Computed values

Formula	Space group	System	Theory	Remark	Result
4H-SiC	P63mc	interstitial N next to interstitial O, in its lowest form at each charge	HSE06	not checked against measurements	relaxation volume (charge -1, Fermi level at the valence band top) 16.8 Å³; relaxation volume (charge -1, Fermi level at the conduction band bottom) 16.4 Å³; slope of the formation energy with tensile biaxial strain in the (001) plane (charge -1, Fermi level at the valence band top) -382 meV/%; slope of the formation energy with tensile strain under uniaxial stress along [100] (charge -1, Fermi level at the valence band top, minimum over orientations) -187 meV/%; slope of the formation energy with tensile strain under uniaxial stress along [100] (charge -1, Fermi level at the valence band top, maximum over orientations) -79 meV/%
cobalt monosilicide	P213	C bound to the Si vacancy, C in 7-fold Co coordination	r2SCAN	rough, from a coarse k-mesh	relaxation volume -2.8 Å³
baddeleyite-type hafnium(IV) oxide	-	W–vacancy defect pair (W_Hf–V_O), most stable configuration of each charge state	DD-r²SCAN	not checked against measurements	relaxation volume (charge -1, Fermi level at the valence band top) 1.4 Å³; relaxation volume (charge -1, Fermi level at the conduction band bottom) 0.1 Å³
A-lanthanum sesquioxide	-	H interstitial defect (H_i), most stable configuration of each charge state	HSE06	not checked against measurements	relaxation volume (charge -1, Fermi level at the valence band top) 3.5 Å³; relaxation volume (charge -1, Fermi level at the conduction band bottom) 2.6 Å³; slope of the formation energy with tensile biaxial strain in the (001) plane (charge -1, Fermi level at the valence band top) -92 meV/%; slope of the formation energy with tensile strain under uniaxial stress along [100] (charge -1, Fermi level at the valence band top) -16 meV/%
B2 ruthenium monoaluminide	-	Sc substitutional on Al (Sc_Al)	RPBE	not checked against measurements	relaxation volume 6.5 Å³; slope of the formation energy with tensile biaxial strain in the (001) plane -83 meV/%; slope of the formation energy with tensile strain under uniaxial stress along [100] -28 meV/%
α-quartz silicon(IV) oxide	P3221	Re substitutional on Si (Re_Si), most stable configuration of each charge state	HSE06	not checked against measurements	relaxation volume (charge +2, Fermi level at the valence band top) 0.4 Å³; relaxation volume (charge +2, Fermi level at the conduction band bottom) 34.1 Å³
diamond cubic Si	Fd-3m	Al on Si's site next to As on Si's site, in its lowest form at each charge	HSE06	-	relaxation volume (charge 0) 7.0 Å³; slope of the formation energy with tensile biaxial strain in the (001) plane (charge 0) -53 meV/%; slope of the formation energy with tensile strain under uniaxial stress along [110] (charge 0, minimum over orientations) -27 meV/%; slope of the formation energy with tensile strain under uniaxial stress along [110] (charge 0, maximum over orientations) -23 meV/%
β-gallium sesquioxide	C2/m	C–Ti defect pair (C_O–Ti_Ga), most stable configuration of each charge state	HSE06	the pair may not be bound; not checked against measurements	relaxation volume (charge +3, Fermi level at the valence band top) 8.4 Å³; relaxation volume (charge +3, Fermi level at the conduction band bottom) 30.7 Å³; slope of the formation energy with tensile biaxial strain in the (001) plane (charge +3, Fermi level at the valence band top) -53 meV/%; slope of the formation energy with tensile strain under uniaxial stress along [100] (charge +3, Fermi level at the valence band top) 54 meV/%